{"formula": "La4AgZn2Al", "sg": "R-3m", "case": "(10-10) surface, 4.6 Å film", "xc": "r²SCAN+SOC", "workfunction [eV]": 2.8}